Simulation summary

According to r2SCAN+rVV10, BiY6As2Se3 (#12) has an imaginary part of the interband dielectric function at 0.5 eV of 48, an imaginary part of the interband dielectric function at 0.75 eV of 12, an imaginary part of the interband dielectric function at 1 eV of 4.9, an imaginary part of the interband dielectric function at 1.25 eV of 2.7, an imaginary part of the interband dielectric function at 1.5 eV of 2.1 and an imaginary part of the interband dielectric function at 2 eV of 3.4. According to HSE06, RhScSr2O5 (#36) has a calculated E_g^dir of 2.97 eV and a calculated E_gap with SO coupling of 2.90 eV. At the HSE06 level, WLaBa2O6 (#14) shows a calculated band gap of 0.91 eV. According to r2SCAN+U, NiMgGe2O6 (#15) has a ⟨V_Bader⟩(Mg) of 4.7 Å^3, a ⟨V_Bader⟩(Ni) of 8.7 Å^3, a ⟨V_Bader⟩(Ge) of 7.8 Å^3 and a ⟨V_Bader⟩(O) of 13.2 Å^3. At the r²SCAN level, VTi3C2Sb2 (#156) shows a ratio of absorption cross-section to particle volume for a small sphere suspended in water at wavelengths of 400 to 700 nm of 16 μm²/μm³ and a ratio of absorption cross-section to particle volume for a small sphere suspended in water at wavelengths of 700 to 1350 nm of 5.0 μm²/μm³. According to r²SCAN, SnAu2Cu2 (#127) has a Drude plasma energy ħΩ_p of 5.83 eV, a root mean square (RMS) electron velocity on the Fermi surface of 9.47 ×10⁵ m/s, a λ × ρ_0 of 14.4 ×10⁻¹⁶ Ω m², a lowest plasma frequency ω_p of 5.32 eV, a largest principal plasma frequency of 6.07 eV and a product of bulk resistivity and mean free path (ρ_0λ) along the optimal axis of 13.3 ×10⁻¹⁶ Ω m². According to HSE06, Te3Se4 (C2/m) has a calculated E_gap with SO coupling of 0.00 eV. According to r²SCAN, Sr2Ir4GaSi3 (P-4m2) has a closest Ir–Si contact distance of 2.43 Å, a closest Ir–Ga contact distance of 2.49 Å and a closest Sr–Ir contact distance of 3.20 Å. According to r²SCAN, SmLiGe (#189) has a second-order elastic constant C11 of 105 GPa, a second-order elastic constant C12 of 30.4 GPa, a second-order elastic constant C13 of 37.2 GPa, a second-order elastic constant C33 of 133 GPa and a second-order elastic constant C44 of 59.1 GPa. According to r²SCAN, IrYBa2O6 (#225) has an imaginary part of the interband dielectric function at 0.5 eV of 1.9, an imaginary part of the interband dielectric function at 0.75 eV of 0.31, an imaginary part of the interband dielectric function at 1 eV of 0.05, an imaginary part of the interband dielectric function at 1.25 eV of 0.00, an imaginary part of the interband dielectric function at 1.5 eV of 0.00 and an imaginary part of the interband dielectric function at 2 eV of 0.45. At the r2SCAN+U+rVV10 level, VK2RbBr6 (#146) shows a closest V–Br contact distance of 2.56 Å, a closest K–Br contact distance of 3.22 Å and a closest Rb–Br contact distance of 3.24 Å. According to r²SCAN, ordered Zr0.5Ti0.5N (#166) has an imaginary part of the interband dielectric function at 3 eV of 1.8 and an imaginary part of the interband dielectric function at 5 eV of 5.9. According to r²SCAN, Zr7N8 (#2) has a real part of the relative permittivity at 633 nm of -4.7 and an absorptive part ε_2 of the complex permittivity for 633 nm light of 3.9. At the r²SCAN level, TiCdGdSbO7 (#74) shows a b-axis hole effective mass of 1.8 m₀, a m*_h,a of 4.6 m₀ and a hole eff. mass (c direction) of 7.3 m₀. According to r2SCAN+rVV10, K3SiPo3 (#12) has an atomic volume of 38.8 Å³/atom. At the r²SCAN level, Sn2In3Mg3 (#47) shows a formation energy per atom of -0.06 eV/atom. At the r2SCAN+rVV10 level, Tl2CeScTe4 (P2/m) shows a formation energy per atom of -1.14 eV/atom. According to r2SCAN+rVV10, C14H8N2 (#14) has an electron effective mass m_n* (density of states) of 4.5 m₀, a N_C (300 K) of 2.4e+20 cm^-3, an energy separation between the two lowest conduction bands of 0.00 eV, an effective mass (holes) of 5.8 m₀, a hole DOS mass m_dh of 4.9 m₀ and an effective valence band density of states (300 K) of 2.7e+20 cm^-3. According to r²SCAN, Am6ScO12 (#148) has a net magnetization of 1.41 T and a spin polarization at the Fermi level of 100 %. At the r2SCAN+rVV10 shifted to the HSE06 gap level, Tl2Se5 (#12) shows a n_∞ of 3.88, an optical permittivity ε_opt of 15.1, a RI at 589 nm of 4.34, an optical birefringence (λ → ∞) of 0.689, a birefringence at 589 nm of 1.399 and a direct absorption onset at α = 1 μm⁻¹ of 0.87 eV. At the r²SCAN level, InAg2F6 (#14) shows a d ln μ/d ln V of the magnetic moment μ of -0.06 and a modulus of hydrostatic compression of 22.8 GPa. According to r²SCAN, IrLaCaGe2 (#12) has a ⟨q_Bader⟩(Ca) of 1.38 e, a ⟨q_Bader⟩(La) of 1.42 e, a ⟨q_Bader⟩(Ir) of -1.45 e and a ⟨q_Bader⟩(Ge) of -0.67 e. At the r2SCAN shifted to the HSE06 gap level, IrMgAgF6 (#163) shows a direct absorption onset at α = 1 μm⁻¹ of 4.33 eV, a calculated absorption onset relative to the band gap of 0.28 eV, a direct absorption onset at α = 10 μm⁻¹ of 4.62 eV, an α at 589 nm (direct transitions only) of 0.00 per μm and a maximum theoretical PV efficiency for a 0.5-micrometer-thick absorber (direct absorption only) of 0.0 %. At the r²SCAN level, Ni5SrSb2 (#71) shows a real part of the relative permittivity at 633 nm of -5.7 and an absorptive part ε_2 of the complex permittivity for 633 nm light of 11.